Simulation summary

formula & space group & system & functional & remark & result \\
\hline
rock-salt InSb & Fm-3m & - & SCAN & - & D(E) averaged from about 0.2 eV below to about 0.2 eV above E$_{F}$ 0.597 states/eV per atom; mean magnitude of the group velocity on the Fermi surface 10.57 10⁵ m/s \\
R8 Ge & - & - & PBEsol & - & D(E) averaged from about 0.2 eV below to about 0.2 eV above E$_{F}$ 0.133 states/eV per atom; total energy with respect to the P63/mmc structure 105.8 meV atom⁻¹ \\
orthorhombic HfSi$_{4}$Ta$_{2}$Zr & No. 25 & -1% (001) biaxial strain & PBE & - & D(E) averaged from about 0.2 eV below to about 0.2 eV above E$_{F}$ 0.520 states/eV per atom; mean in-plane stress σ$_{∥}$ (positive = tensile) -1.658 GPa \\
Ni3Sn3Sb & Cm & - & PBEsol & - & D(E) averaged from about 0.2 eV below to about 0.2 eV above E$_{F}$ 0.453 states/eV per atom \\
rhombohedral CGeSn$_{2}$ & No. 160 & uniaxially strained by +2% along [1-100], zero transverse strain & PBEsol & - & D(E) averaged from about 0.2 eV below to about 0.2 eV above E$_{F}$ 0.188 states/eV per atom; mean magnitude of the group velocity on the Fermi surface 4.363 10⁵ m/s; E(ε) − E(0) 2.700 meV atom⁻¹; axial stress under uniaxial loading (tensile positive) 2.200 GPa \\
orthorhombic NbO$_{4}$V & No. 65 & +3% (010) biaxial strain & vdW-DF-cx & - & D(E) averaged from about 0.2 eV below to about 0.2 eV above E$_{F}$ 0.604 states/eV per atom; spin polarisation of the electronic states near the Fermi level 85.96 %; maximum site-projected spin moment 1.575 Bohr magnetons \\
rhombohedral Al$_{3}$In$_{2}$PSb$_{4}$ & No. 160 & lattice fixed to that of In$_{2}$Ga$_{3}$PSb$_{4}$ & PW91 & doubtful & D(E) averaged from about 0.2 eV below to about 0.2 eV above E$_{F}$ 0.037 states/eV per atom \\
orthorhombic Li$_{2}$MnO$_{2}$ & No. 71 & - & PBEsol & not the ground state & D(E) averaged from about 0.2 eV below to about 0.2 eV above E$_{F}$ 0.246 states/eV per atom; spin polarisation of the electronic states near the Fermi level -99.87 %; arithmetic mean of the Voigt and Reuss shear moduli 56.95 GPa; modulus of elasticity (Hill average) 143.0 GPa; maximum site-projected spin moment 2.485 Bohr magnetons; Hill-averaged Poisson ratio 0.256 \\
monoclinic N$_{4}$PSc$_{5}$ & No. 12 & -1.5% uniaxial strain parallel to [010] & SCAN & - & D(E) averaged from about 0.2 eV below to about 0.2 eV above E$_{F}$ 0.088 states/eV per atom \\
cubic Pd$_{3}$Sc & No. 221 & lattice fixed to that of ScAl$_{3}$ & PBEsol & - & D(E) averaged from about 0.2 eV below to about 0.2 eV above E$_{F}$ 0.668 states/eV per atom; mean magnitude of the group velocity on the Fermi surface 3.574 10⁵ m/s; arithmetic mean of the Voigt and Reuss shear moduli 49.43 GPa; modulus of elasticity (Hill average) 127.5 GPa; elastic constant C$_{11}$ 145.4 GPa; elastic constant C$_{12}$ 78.54 GPa \\
rhombohedral KSe$_{2}$Ti & No. 160 & -4.5% (0001) biaxial strain & LDA & - & D(E) averaged from about 0.2 eV below to about 0.2 eV above E$_{F}$ 0.603 states/eV per atom; mean magnitude of the group velocity on the Fermi surface 3.160 10⁵ m/s; maximum site-projected spin moment 0.000 Bohr magnetons \\
trigonal ordered Si$_{0.5}$Ge$_{0.25}$Sn$_{0.25}$ & No. 156 & - & PBE+rVV10L & - & D(E) averaged from about 0.2 eV below to about 0.2 eV above E$_{F}$ 0.199 states/eV per atom \\
1T-Se$_{2}$Ti & - & - & rev-vdW-DF2 & - & D(E) averaged from about 0.2 eV below to about 0.2 eV above E$_{F}$ 0.313 states/eV per atom; mean magnitude of the group velocity on the Fermi surface 3.835 10⁵ m/s \\
hexagonal close-packed Li & - & - & RPBE+D3 & - & D(E) averaged from about 0.2 eV below to about 0.2 eV above E$_{F}$ 0.489 states/eV per atom; mean magnitude of the group velocity on the Fermi surface 7.696 10⁵ m/s \\
Ta2Si & I4/mcm & - & MS2 & - & D(E) averaged from about 0.2 eV below to about 0.2 eV above E$_{F}$ 0.549 states/eV per atom \\
trigonal NbS$_{2}$ & No. 164 & - & PBE+D2 & - & D(E) averaged from about 0.2 eV below to about 0.2 eV above E$_{F}$ 0.589 states/eV per atom; mean magnitude of the group velocity on the Fermi surface 4.487 10⁵ m/s \\